Simulation summary

formula; space group; case; theory; remark; result
Co3Si2; P-6m2, No. 187; (11-20) surface plane, 3.8 Å slab; r2SCAN+rVV10; -; "D(E) averaged from about 0.2 eV below to about 0.2 eV above EF 0.854 states/eV per atom; spin polarisation near the Fermi level -28.38 %; maximum atom-resolved spin moment 1.381 μB"
Pd3Ag; I4/mmm, No. 139; (100) surface plane, 7.8 Å slab; GGA-PBE; doubtful; D(E) averaged from about 0.2 eV below to about 0.2 eV above EF 1.196 states/eV per atom
rutile vanadium(IV) oxide; P42/mnm, No. 136; (100) surface plane, 9.1 Å slab; GGA-PBEsol; -; "D(E) averaged from about 0.2 eV below to about 0.2 eV above EF 0.418 states/eV per atom; spin polarisation near the Fermi level 86.84 %"
B1 zirconium(III) nitride; -; (001) surface plane, 13.7 Å slab; r2SCAN+SOC; -; D(E) averaged from about 0.2 eV below to about 0.2 eV above EF 0.297 states/eV per atom